First-principles data

Within hybrid DFT (HSE06), NaSbSe2 (R-3m, No. 166) (-0.75% biaxial strain in the (11-20) plane) is found to have a computed band gap of 1.09 eV. In the lab, unstrained NaSbSe2 (Fm-3m) shows a band gap of 1.3 eV (298 K, approximate).
Within HLE16, Mg2SiTeSe3 (Cm) is found to have a harmonic average of the effective mass of holes over crystal directions of 1.598 mₑ.
YZr3Al8 (P3m1) was studied in PET-OMat-S (machine-learned potential), where its GH equals 78.08 GPa, its VRH Young's modulus equals 186.5 GPa, its second-order elastic constant C11 equals 214.4 GPa, its second-order elastic constant C12 equals 44.74 GPa, its second-order elastic constant C13 equals 53.23 GPa and its second-order elastic constant C33 equals 184.2 GPa.
Within hybrid DFT (HSE06), PbSb2O6 (C2/m, No. 12) is found to have a polycrystalline transverse sound velocity of 2.627 km s⁻¹ and a Debye temperature (elastic) of 351.6 K.
VRh (Cmmm) was studied in SevenNet-l3i5 (machine-learned potential) (remark: without LO-TO splitting), where its top zone-centre optical mode equals 251 cm⁻¹.
Within r2SCAN-L, ZrPd3 (Pm-3m) is found to have a computed band gap of 0.00 eV.
Y3Co2Zn (P4/mmm, No. 123) was studied in MACE-MPA-0 (machine-learned potential), where its lowest zone-center optical phonon frequency (negative if imaginary) equals 62.38 cm⁻¹.
Ba2Al3Sn (Pmm2, No. 25) was studied in DFT (PBEsol), where its lowest zone-center optical phonon frequency (negative if imaginary) equals 67.72 cm⁻¹, its e-ph coupling constant equals 0.554 and its conduction-electron mean free path at room temperature equals 2.679 nm.
RbGaBr6 (P1, No. 1) was studied in DFT (PBEsol) (remark: doubtful), where its harmonic average of the effective mass of holes over crystal directions equals 2.755 mₑ.
Within DFT-LDA, Ti3Zn2Ge (P4/mmm, No. 123) is found to have a magnetic moment of 0.00 μB per atom.
Within DFT (PBEsol), Cd2MgSeTe2 (Imm2, No. 44) is found to have an electron band mass of 0.09 mₑ.
Ba2Pd (I4/mmm, No. 139) was studied in MACE-MPA-0 (machine-learned potential), where its GH equals 7.97 GPa, its VRH Young's modulus equals 20.55 GPa, its second-order elastic constant C11 equals 45.96 GPa, its second-order elastic constant C12 equals 6.48 GPa, its second-order elastic constant C13 equals 5.89 GPa and its second-order elastic constant C33 equals 24.16 GPa.
Within MACE-MPA-0 (machine-learned potential), ScIrRhGa (F-43m) is found to have a mean atomic volume of 15.2 Å³ per atom.
AgBrCl (P21/m, No. 11) was studied in rVV10, where its electronic density of states near the Fermi level (within about 0.2 eV) equals 0.703 states/eV per atom, its GH equals 7.95 GPa, its VRH Young's modulus equals 21.61 GPa and its Poisson's ratio (Hill) equals 0.359.
Within DFT-LDA, BaCd2AgZn (I4mm) is found to have an electronic density of states near the Fermi level (within about 0.2 eV) of 0.652 states/eV per atom.
Within DFT (r2SCAN), ordered Hf0.5Ti0.5IrAuGa (P-4m2, No. 115) is found to have a mean atomic volume of 16.0 Å³ per atom.